Computed values

Task: estimate the r²SCAN+U result for CoO2 (Pnnm).
Answer: ratio of bulk to shear moduli (K/G) 1.63, speed of longitudinal sound waves 8.64 km/s, sound velocity vT (shear mode) 5.02 km/s, average sound velocity 5.57 km/s, T_Debye 817 K and amorphous limit of the lattice thermal conductivity 2.5 W/(m·K)